First-principles data

compound & space group & functional & centroid of the occupied rhodium d states [eV] \\
\hline
Heusler Rh2MnGe & Fm-3m & r2SCAN meta-GGA & -3.31 \\
Ta2CrRh & Fm-3m & r2SCAN meta-GGA & -4.18 \\
Rh2TaGa & Fm-3m & r2SCAN meta-GGA & -3.63 \\
WRhB & Pnma & DFT (PBE) & -3.61 \\